First-principles data

compound; symmetry; system; method; remark; result
ZrNbSi2As2; P4mm; -; DFT (r2SCAN); -; "lattice parameter a 3.551 Å; c lattice constant 8.146 Å"
BaYAgSSe2; Cmcm; -; DFT (r2SCAN); -; "lattice parameter a 4.241 Å; cell parameter along the b axis 14.06 Å; c lattice constant 10.49 Å"
Ge4SiSn5; C2, #5; Pb dopant on a Sn site (Pb_Sn) (site 4 of 5), 1/15 substitution; DFT (r2SCAN); -; "lattice parameter a 6.098 Å; cell parameter along the b axis 30.73 Å; c lattice constant 4.312 Å; average distance from the dopant site to its 4 nearest neighbors 2.712 Å; ΔV_atom/V_atom 0.671 %"
Ba2CuN2; I4/mmm; Sr substituting for Ba, 1 in 10; DFT (r2SCAN); -; "lattice parameter a 4.029 Å; c lattice constant 12.96 Å; average distance from the dopant site to its 5 nearest neighbors 2.742 Å; ΔV_atom/V_atom -1.498 %"
Sr2Pt3AuGe4; P-4m2; -; DFT (r2SCAN); -; "lattice parameter a 4.473 Å; c lattice constant 10.03 Å"
C5HfNb2Ta2; C2/m, #12; Si dopant on a C site (Si_C) (next to 1 Hf, 2 Nb and 3 Ta), 1/15 substitution; DFT (r2SCAN); -; "lattice parameter a 10.17 Å; cell parameter along the b axis 4.551 Å; c lattice constant 7.199 Å; average distance from the dopant site to its 6 nearest neighbors 2.436 Å; ΔV_atom/V_atom 3.347 %"
CaInMg; P4/nmm, #129; -; DFT (r2SCAN); -; "lattice parameter a 4.520 Å; c lattice constant 8.202 Å"
As3SbSn2Zn2; C2, #5; Cd dopant on a Zn site (Cd_Zn), 1/8 substitution; DFT (r2SCAN); -; "lattice parameter a 13.41 Å; cell parameter along the b axis 6.011 Å; c lattice constant 6.020 Å; average distance from the dopant site to its 4 nearest neighbors 2.660 Å; ΔV_atom/V_atom 1.433 %"
Co8Cr; I4/mmm, #139; -; DFT (r2SCAN); -; "lattice parameter a 7.507 Å; c lattice constant 3.525 Å"
Mg2S6SeZn5; R3m, #160; -; DFT (r2SCAN); -; "lattice parameter a 3.891 Å; c lattice constant 66.97 Å"
OTi12Zr6; R-3m, #166; -; DFT (r2SCAN); -; "lattice parameter a 9.167 Å; c lattice constant 14.49 Å; ρ 5.373 g/cc; mean nearest-neighbor separation 2.607 Å; shortest interatomic contact 2.090 Å"
Be2HgSe4Zn; Cm, #8; As dopant on a Se site (As_Se) (next to 3 Be and 1 Zn), 6.25% As-doped; DFT (r2SCAN); -; "lattice parameter a 13.22 Å; cell parameter along the b axis 3.855 Å; c lattice constant 6.764 Å; average distance from the dopant site to its 4 nearest neighbors 2.290 Å; ΔV_atom/V_atom -0.657 %"
NbSn5; Pmma, #51; Ta dopant on a Nb site (Ta_Nb), 1/4 substitution; DFT (r2SCAN); -; "lattice parameter a 9.859 Å; cell parameter along the b axis 4.098 Å; c lattice constant 7.385 Å; average distance from the dopant site to its 9 nearest neighbors 2.926 Å; ΔV_atom/V_atom 0.039 %"
Fe3Sc; R-3m, #166; -; DFT (PBEsol); -; "lattice parameter a 4.783 Å; c lattice constant 23.44 Å"
PSi3Te4Y8; R-3m, #166; -; DFT (r2SCAN); -; "lattice parameter a 8.422 Å; c lattice constant 21.22 Å"
Cl2CoO8; -; Se dopant on a Cl site (Se_Cl) in a sheet, 1/6 substitution; DFT (r2SCAN); -; "lattice parameter a 4.821 Å; thickness t measured between outermost atomic centres 6.551 Å; average distance from the dopant site to its 4 nearest neighbors 1.655 Å; relative change in area per atom 0.845 %"
Nb4Mo5; P-3m1; Ta substituting for Nb (next to 8 Mo and 6 Nb), 1 in 16; DFT (r2SCAN); -; "lattice parameter a 4.530 Å; c lattice constant 8.391 Å; average distance from the dopant site to its 14 nearest neighbors 2.971 Å; ΔV_atom/V_atom -0.018 %"
6H-ZnS; P63mc; Ge substituting for S (site 1 of 3), 1 in 24; DFT (r2SCAN); -; "lattice parameter a 3.803 Å; c lattice constant 18.89 Å; average distance from the dopant site to its 4 nearest neighbors 2.445 Å; ΔV_atom/V_atom 0.777 %"
Au2CuSr; R-3m, #166; Ni dopant on a Cu site (Ni_Cu), 1/8 substitution; DFT (r2SCAN); -; "lattice parameter a 4.443 Å; c lattice constant 15.88 Å; average distance from the dopant site to its 6 nearest neighbors 2.620 Å; ΔV_atom/V_atom -0.224 %"
AlNb2Ru3; P4/mmm, #123; -; DFT (r2SCAN); -; "lattice parameter a 3.110 Å; c lattice constant 9.281 Å"
Al2CaPt7Sr2; R-3m, #166; -; DFT (r2SCAN); -; "lattice parameter a 5.587 Å; c lattice constant 25.20 Å"
LaO12Sc4Y3; Pm, #6; Ti dopant on a Sc site (Ti_Sc) (site 1 of 2), 1/8 substitution; DFT (r2SCAN); -; "lattice parameter a 5.473 Å; cell parameter along the b axis 7.911 Å; c lattice constant 5.744 Å; average distance from the dopant site to its 6 nearest neighbors 2.061 Å; ΔV_atom/V_atom -0.771 %"
Cr4Cu3O12Y; Im-3, #204; W dopant on a Cr site (W_Cr), 1/8 substitution; DFT (r2SCAN); doubtful; "lattice parameter a 7.305 Å; average distance from the dopant site to its 6 nearest neighbors 1.912 Å; ΔV_atom/V_atom 2.547 %"
TiFeIrIn; F-43m; Ni substituting for Ir, 1 in 8; DFT (PBEsol); -; "lattice parameter a 6.130 Å; average distance from the dopant site to its 8 nearest neighbors 2.611 Å; ΔV_atom/V_atom -0.741 %"